{"formula": "Ag7Ge", "sg": "#225", "case": "+1% biaxial strain in the (001) plane, other dimensions held", "xc": "HSE06", "density of electronic states g(E) within roughly 0.2 eV on either side of the Fermi level [states/eV per atom]": 0.310}
{"formula": "MnV2Te4", "sg": "#8", "xc": "PBEsol", "density of electronic states g(E) within roughly 0.2 eV on either side of the Fermi level [states/eV per atom]": 0.917, "spin polarization near EF [%]": -15.81}
{"formula": "Fe4IrAl5", "sg": "P4/mmm", "xc": "PBEsol+SOC", "density of electronic states g(E) within roughly 0.2 eV on either side of the Fermi level [states/eV per atom]": 0.870, "max. atomic spin moment ms [Bohr magnetons]": 0.765, "maximum on-site orbital magnetic moment (absolute value) [Bohr magnetons]": 0.052}
{"formula": "AgCu2Al4", "sg": "#65", "case": "on the lattice of RhCu2Al4", "xc": "LDA", "density of electronic states g(E) within roughly 0.2 eV on either side of the Fermi level [states/eV per atom]": 0.280}